DFT results

With HSE06, we obtain for F replacing O next to Al replacing Sn in cassiterite (tin dioxide) (lowest-energy structure taken separately for each charge) (remark: the supercell may bias an open shell's anisotropy; not checked against measurements) a linear strain dependence of the formation energy under in-plane biaxial tension on (001), defect charge +1, Fermi level pinned at the valence band edge of 71 meV/% and a strain sensitivity of the charged-state formation energy at the VBM, q = +1, uniaxial tensile stress along [100], signed per unit tensile strain of 15 meV/%.

Calculations on Mn replacing Mg in rock-salt magnesium oxide (lowest-energy structure taken separately for each charge) with DD-r2SCAN (remark: the supercell may bias an open shell's anisotropy; not checked against measurements) yield a strain derivative of the formation energy in charge state 0 under tensile biaxial strain in the (001) plane of -61 meV/% and a slope of defect formation energy vs. axial tensile strain, uniaxial stress in the [110] direction, q = 0 of -29 meV/%.

Calculations on Al on Ga's site next to N on O's site in InGaZnO4 in P2/m (with its cations ordered, in its lowest form at each charge) with DD-r2SCAN (remark: the supercell may bias an open shell's anisotropy; not checked against measurements) yield a linear strain dependence of the formation energy under in-plane biaxial tension on (001), defect charge +2, Fermi level pinned at the valence band edge of 115 meV/% and a strain sensitivity of the charged-state formation energy at the VBM, q = +2, uniaxial tensile stress along [100], signed per unit tensile strain of -30 meV/%.

With HSE06, we obtain for a missing O atom next to Si replacing In in bixbyite indium oxide (lowest-energy structure taken separately for each charge) (remark: not checked against measurements) a minimum dE_f/dε over defect orientations for biaxial tensile strain in the (001) plane, q = +3, E_F at the VBM of -1 meV/%, a maximum dE_f/dε over defect orientations for biaxial tensile strain in the (001) plane, q = +3, E_F at the VBM of 61 meV/%, a dE_f/dε for uniaxial stress ∥ [110] (ε > 0 in tension, q = +3, E_F = E_VBM, min. over orientations) of -58 meV/% and an upper limit over orientations of the formation energy vs. tensile strain slope, uniaxial stress along [110], charge +3, Fermi energy at the valence band edge of 87 meV/%.

Calculations on N replacing O in bixbyite yttrium oxide (lowest-energy structure taken separately for each charge) with r2SCAN (remark: the supercell may bias an open shell's anisotropy; not checked against measurements) yield a lower bound over defect orientations of the formation energy change per unit tensile biaxial strain in the (001) plane, defect charge 0 of -32 meV/%, an upper bound over defect orientations of the formation energy change per unit tensile biaxial strain in the (001) plane, defect charge 0 of -16 meV/%, a strain derivative of the defect formation energy for uniaxial stress along [110] (tensile strain positive), charge state 0, minimum over defect orientations of -30 meV/% and a dE_f/dε for uniaxial stress ∥ [110] (ε > 0 in tension, q = 0, max. over orientations) of 5 meV/%.

With DD-r2SCAN, we obtain for Fe replacing Ga in monoclinic gallium oxide (lowest-energy structure taken separately for each charge) (remark: the spin is unsure; the supercell may bias an open shell's anisotropy; not checked against measurements) a linear strain dependence of the formation energy under in-plane biaxial tension on (001), defect charge +1, Fermi level pinned at the valence band edge of 32 meV/% and a strain sensitivity of the charged-state formation energy at the VBM, q = +1, uniaxial tensile stress along [100], signed per unit tensile strain of 32 meV/%.

Calculations on H at an interstitial site next to O replacing F in fluorite calcium fluoride (lowest-energy structure taken separately for each charge) with r2SCAN (remark: the supercell may bias an open shell's anisotropy; not checked against measurements) yield a minimum dE_f/dε over defect orientations for biaxial tensile strain in the (001) plane, q = +1, E_F at the VBM of -97 meV/%, a maximum dE_f/dε over defect orientations for biaxial tensile strain in the (001) plane, q = +1, E_F at the VBM of -11 meV/%, a dE_f/dε for uniaxial stress ∥ [110] (ε > 0 in tension, q = +1, E_F = E_VBM, min. over orientations) of -53 meV/% and an upper limit over orientations of the formation energy vs. tensile strain slope, uniaxial stress along [110], charge +1, Fermi energy at the valence band edge of 18 meV/%.

With HSE06, we obtain for Ru replacing Al in α-alumina (lowest-energy structure taken separately for each charge) (remark: the supercell may bias an open shell's anisotropy; not checked against measurements) a linear strain dependence of the formation energy under in-plane biaxial tension on (001), defect charge +1, Fermi level pinned at the valence band edge of -65 meV/%, a dE_f/dε for uniaxial stress ∥ [100] (ε > 0 in tension, q = +1, E_F = E_VBM, min. over orientations) of -32 meV/% and an upper limit over orientations of the formation energy vs. tensile strain slope, uniaxial stress along [100], charge +1, Fermi energy at the valence band edge of -6 meV/%.

With r2SCAN, we obtain for Cr replacing Si in β-silicon nitride (lowest-energy structure taken separately for each charge) (remark: the supercell may bias an open shell's anisotropy; not checked against measurements) a strain derivative of the formation energy in charge state 0 under tensile biaxial strain in the (001) plane of -93 meV/%, a strain derivative of the defect formation energy for uniaxial stress along [100] (tensile strain positive), charge state 0, minimum over defect orientations of -51 meV/% and a dE_f/dε for uniaxial stress ∥ [100] (ε > 0 in tension, q = 0, max. over orientations) of -12 meV/%.

With HSE06, we obtain for F replacing O next to Al replacing La in hexagonal lanthanum oxide in No. 164 (lowest-energy structure taken separately for each charge) (remark: the supercell may bias an open shell's anisotropy; unreliable, as a carrier is only weakly bound; not checked against measurements) a strain derivative of the formation energy in charge state 0 under tensile biaxial strain in the (001) plane of 149 meV/%, a strain derivative of the defect formation energy for uniaxial stress along [100] (tensile strain positive), charge state 0, minimum over defect orientations of -4 meV/% and a dE_f/dε for uniaxial stress ∥ [100] (ε > 0 in tension, q = 0, max. over orientations) of 50 meV/%.

With DD-r2SCAN, we obtain for Zr on Hf's site in HfO2 in Pca21 (in its lowest form at each charge) (remark: the supercell may bias an open shell's anisotropy; not checked against measurements) a linear strain dependence of the formation energy under in-plane biaxial tension on (001), defect charge -1, Fermi level pinned at the valence band edge of -75 meV/% and a strain sensitivity of the charged-state formation energy at the VBM, q = -1, uniaxial tensile stress along [100], signed per unit tensile strain of 8 meV/%.

With DD-r2SCAN, we obtain for Zn on Ge's site in rutile GeO2 in P42/mnm (in its lowest form at each charge) (remark: the supercell may bias an open shell's anisotropy; not checked against measurements) a linear strain dependence of the formation energy under in-plane biaxial tension on (001), defect charge -1, Fermi level pinned at the valence band edge of -151 meV/% and a strain sensitivity of the charged-state formation energy at the VBM, q = -1, uniaxial tensile stress along [100], signed per unit tensile strain of -40 meV/%.

Calculations on Ni replacing Si in Si2N2O (disilicon dinitride oxide) in No. 36 (lowest-energy structure taken separately for each charge) with DD-r2SCAN (remark: the supercell may bias an open shell's anisotropy; not checked against measurements) yield a linear strain dependence of the formation energy under in-plane biaxial tension on (001), defect charge -1, Fermi level pinned at the valence band edge of -159 meV/% and a strain sensitivity of the charged-state formation energy at the VBM, q = -1, uniaxial tensile stress along [100], signed per unit tensile strain of -90 meV/%.

Calculations on a missing O atom next to a missing Al atom in rhombohedral lanthanum aluminate (lowest-energy structure taken separately for each charge) with HSE06 (remark: rough, as the host's stress is far from linear; the supercell may bias an open shell's anisotropy; not checked against measurements) yield a linear strain dependence of the formation energy under in-plane biaxial tension on (001), defect charge -2, Fermi level pinned at the valence band edge of -94 meV/%, a dE_f/dε for uniaxial stress ∥ [100] (ε > 0 in tension, q = -2, E_F = E_VBM, min. over orientations) of -82 meV/% and an upper limit over orientations of the formation energy vs. tensile strain slope, uniaxial stress along [100], charge -2, Fermi energy at the valence band edge of 12 meV/%.

Calculations on Hg replacing Si in α-quartz silica (lowest-energy structure taken separately for each charge) with HSEsol (remark: the supercell may bias an open shell's anisotropy; not checked against measurements) yield a linear strain dependence of the formation energy under in-plane biaxial tension on (001), defect charge -1, Fermi level pinned at the valence band edge of -103 meV/%, a dE_f/dε for uniaxial stress ∥ [100] (ε > 0 in tension, q = -1, E_F = E_VBM, min. over orientations) of -57 meV/% and an upper limit over orientations of the formation energy vs. tensile strain slope, uniaxial stress along [100], charge -1, Fermi energy at the valence band edge of -24 meV/%.

With DD-r2SCAN, we obtain for Mn replacing Zr in monoclinic zirconia (lowest-energy structure taken separately for each charge) (remark: the supercell may bias an open shell's anisotropy; not checked against measurements) a strain derivative of the formation energy in charge state 0 under tensile biaxial strain in the (001) plane of 194 meV/% and a slope of defect formation energy vs. axial tensile strain, uniaxial stress in the [100] direction, q = 0 of 26 meV/%.

Calculations on P on Si's site next to a vacancy of Si in HfSiO4 in I41/amd (in its lowest form at each charge) with DD-r2SCAN (remark: the supercell may bias an open shell's anisotropy; not checked against measurements) yield a strain derivative of the formation energy in charge state 0 under tensile biaxial strain in the (001) plane of -109 meV/%, a strain derivative of the defect formation energy for uniaxial stress along [100] (tensile strain positive), charge state 0, minimum over defect orientations of -61 meV/% and a dE_f/dε for uniaxial stress ∥ [100] (ε > 0 in tension, q = 0, max. over orientations) of -42 meV/%.